With DFT (LDA), we obtain for Hf3IrAg2Al3 in P-62m (at 12 GPa) an electronic DOS in a window of about ±0.2 eV centered on the Fermi energy of 0.635 states/eV per atom. Calculations on LaZrAgN in No. 63 (biaxially strained by +2% in the (100) plane) with SCAN yield a computed VBM–CBM gap of 0.00 eV. With PBEsol+DMFT, we obtain for Ni3Sb4 in C2/m (at 7.5 GPa) a highest long-lived on-site d-electron moment in the paramagnetic (PM) phase of 0.043 Bohr magnetons, a max. instantaneous d moment of 0.951 Bohr magnetons and a m*/m_band of 1.151. With MACE-MPA-0 (machine-learned potential), we obtain for YCu2Sn2 in No. 129 (biaxially strained by -1% in the (001) plane) an average volume per atom of 20.5 Å^3/atom. With DFT-r2SCAN, we obtain for alpha-zinc pyrovanadate in No. 15 a computed direct band gap of 2.853 eV. Calculations on CsKInBi in No. 160 (at 1.5 gigapascals) with BLYP yield a conduction-band effective mass of 0.50 m₀. With HSE06+D3, we obtain for CO2 (carbon dioxide) in No. 136 (at 2 gigapascals) a wavenumber of the lowest-lying optical phonon at the Brillouin zone centre (negative if imaginary) of 114.8 cm^-1. Calculations on ZnIn2GeO6 in R3 with MACE-MPA-0+D3(BJ) (machine-learned potential) yield a wavenumber of the lowest-lying optical phonon at the Brillouin zone centre (negative if imaginary) of 107.4 cm^-1. With DFT-PBEsol, we obtain for FeCo2B in Pnma (+2.4% biaxial strain in the (010) plane) an electronic DOS in a window of about ±0.4 eV centered on the Fermi energy of 0.932 states/eV per atom, a spin polarization ratio near the Fermi energy of -49.31 %, a max. atomic spin moment ms of 2.378 Bohr magnetons, a strain energy of 9.007 meV/atom and an avg. in-plane stress (+ = tension) of 6.628 GPa. Calculations on RbHgCO3F in No. 187 with DFT (LDA) yield an electronic DOS in a window of about ±0.2 eV centered on the Fermi energy of 0.330 states/eV per atom. With DFT-r2SCAN, we obtain for In2SbAs in No. 115 (-1% axial strain in the [110] direction) a unit-cell parameter a of 4.481 angstrom, a unit-cell parameter c of 12.65 angstrom, a mass per unit volume of 5.573 g/cm³, an average nearest-neighbor distance of 2.727 angstrom, a min. Sb–1NN distance of 2.807 angstrom and a d_max from Sb to its first coordination shell of 2.810 angstrom. Calculations on CdMnO3 in I4/mcm with PBEsol+DMFT (remark: not the ground state) yield a highest long-lived on-site d-electron moment in the paramagnetic (PM) phase of 2.924 Bohr magnetons and a max. instantaneous d moment of 3.130 Bohr magnetons.